Simulation summary

CO adsorbed on GaN(10-10) with one OH on each top Ga and one H on each top N, intact molecule, surface coverage 1.01 nm^-2 / r2SCAN+rVV10 (remark: at best metastable, as a reacted form is lower in r2SCAN+rVV10) / shortest nonbonded distance from adsorbate C to surface H 2.62 Å / largest change in C-O bond length on adsorption 0.000 Å